First-principles data

Calculations on the (100) EuCuGa3 surface (I4mm, No. 107) (4.2 Å thick) with HISS (remark: not the ground state) yield a magnetic moment per atom of 1.52 μ_B/atom.

With PET-MAD-S 1.6 (machine-learned potential), we obtain for Si replacing C (Si_C) in Hf4C2SbTe (P-6m2, No. 187) (1-in-8 replacement) a substitution energy of 1.91 eV.

With HISS, we obtain for the (11-20) La2CoRhO6 surface (R-3, No. 148) (11.2 Å thick) (remark: doubtful: this k-mesh is coarse for a metal) an ionization potential (IP) of 6.60 eV.

Calculations on the (110) NbRhAl2 surface (P4/mmm, No. 123) (4.1 Å thick) with PBEsol yield a work function Φ of 4.34 eV.

With PBEsol, we obtain for the (10-10) FePt2 surface (P-62m, No. 189) (6.4 Å thick) a D(E) averaged from about 0.2 eV below to about 0.2 eV above EF of 0.895 states/eV per atom, a spin polarization near the Fermi level of -47.56 % and a maximum spin magnetic moment on a single atom of 3.203 μ_B.

With r2SCAN, we obtain for VMoB2 (Pmc21, No. 26) a density of 7.229 g/cm³, an average nearest-neighbour interatomic distance of 2.042 Å, a unit-cell parameter a of 3.034 Å, a cell length b of 4.418 Å, a unit cell dimension c of 5.775 Å and an average distance from V to its 7 nearest neighbors of 2.290 Å.

With HSE06, we obtain for a neutral missing Fe atom (v_Fe) in Fe4Pt4Ni5 (P-1, No. 2) (relative to the pure elements, supercell of 26 atoms) (remark: doubtful: it includes the strain energy of another functional's geometry) an E_f of 2.07 eV.

With PBEsol, we obtain for the (10-10) Pt3GeBi5 surface (P31m, No. 157) (11.4 Å thick) an E_surf of 0.75 J/m^2.

Calculations on the (100) Ca2CrN3 surface (P-1, No. 2) (4.7 Å thick) with optB86b-vdW yield an ionization potential (IP) of 2.84 eV.

With HSE06, we obtain for Pb replacing Sn (Pb_Sn) (next to 4 S and 2 Se) in a sheet of HfSn2S3Se3 (dopant: Pb, 10%) an electron affinity χ of 5.63 eV.

Calculations on a substitutional Rh atom (Rh_Au) in face-centered cubic Au (1-in-27 replacement) with PET-OMat-S (machine-learned potential) yield a substitution energy of 0.23 eV.

Calculations on P substituting for Se (site 1 of 5) in Cd8Se5Te3 (Pm) (1 in 10) with r2SCAN yield a substitution energy of 2.15 eV.

Calculations on Pt replacing Ti (Pt_Ti) in Ti2AlC MAX phase (P63/mmc, No. 194) (dopant: Pt, 25%) with HSE06 yield a D(E) averaged from about 0.4 eV below to about 0.4 eV above EF of 0.357 states/eV per atom.

With LDA, we obtain for the (010) Ti2NbVO8 surface (Imm2, No. 44) (9.8 Å thick) a work function Φ of 5.49 eV.

Calculations on A15 Mo3Ir with r2SCAN yield a D(E) averaged from about 0.4 eV below to about 0.4 eV above EF of 1.057 states/eV per atom.

Calculations on Sr2Pd4CuGa3 (P-4m2, No. 115) with LAK yield a D(E) averaged from about 0.4 eV below to about 0.4 eV above EF of 0.450 states/eV per atom.

With optB88-vdW, we obtain for a neutral missing Si atom (v_Si) (next to 4 Hf, 1 Nb and 4 Si) in HfTiNbSi6 (Cm, No. 8) (36-atom simulation cell) a D(E) averaged from about 0.4 eV below to about 0.4 eV above EF of 0.661 states/eV per atom.

Calculations on the (110) Ba2Pt3 surface (Cmce, No. 64) (4.9 Å thick) with BEEF-vdW yield an ionization potential (IP) of 3.33 eV.

With PET-OMat-S (machine-learned potential), we obtain for Sn substituting for Al in Ti2Pd9Al (P4/mmm) (1 in 4) a substitution energy of 0.60 eV.

With PBEsol, we obtain for the (100) Y4InSe3 surface (I4/mmm, No. 139) (11.6 Å thick) (remark: doubtful) a D(E) averaged from about 0.2 eV below to about 0.2 eV above EF of 0.317 states/eV per atom.

With PBEsol, we obtain for the (110) Hf5Pd3 surface (P4/mmm, No. 123) (9.1 Å thick) a work function Φ of 3.90 eV.

Calculations on a neutral Rh vacancy (12-fold site) in YRh3P (I4mm) (25-atom cell, from the pure elements) with r2SCAN yield an E_f of 1.84 eV.

Calculations on Si substituting for Ga (site 3 of 3) in Y4ZnGa3 (Pmm2) (1 in 12) with PBEsol yield a substitution energy of -0.50 eV.

With HISS, we obtain for Ba4Zr3O10 (I4/mmm, No. 139) a calculated maximum gap around the Fermi energy of 5.491 eV and a calculated gap between the highest occupied and lowest unoccupied levels of 5.491 eV.